First-principles data

β-Si3N4(0001) slab terminated by 6.0 NH2 and 6.0 NH per square nanometer of surface, surface N atom (bonded to 2 H and Si, and to S of the adsorbate; donating an H bond to N; level with the adsorbate-free surface's top heavy atom) beside adsorbed atomic S, surface coverage 0.67 nm⁻² by PBEsol ΔSCF on r2SCAN+rVV10 geometries (remark: its lab check passed, but had no case like this; at best metastable, as a reacted form is lower) -> nitrogen 1s ionisation energy referred to the adsorbate-free surface's vacuum level after calibration against a single measured line 404.00 eV, binding energy offset of the nitrogen 1s photoemission peak from the substrate's own peak 3.45 eV